Calculated properties

CH3N(C)CH2C(CH3)O adsorbed on the Ni (111) facet / rev-vdW-DF2 / smallest bond length between C of the adsorbate and Ni of the surface 1.82 angstrom / smallest bond length between O of the adsorbate and Ni of the surface 1.94 angstrom / maximum C-N bond length within the adsorbate 1.47 angstrom / longest C-C bond length in the adsorbate 1.56 angstrom / d(C–O) in the adsorbate 1.37 angstrom
CH3 adsorbed on the (110) face of NiAl terminated by both aluminum and nickel and already bearing 22.4 nickel adatoms per square nanometer, 0.94 nm² cell / rev-vdW-DF2 (remark: the surface itself rearranges; the program warned about an electronic state; the layer rearranges into a lower form than its reference) / smallest bond length between C of the adsorbate and Ni of the surface 2.00 angstrom / maximum C-H bond length within the adsorbate 1.12 angstrom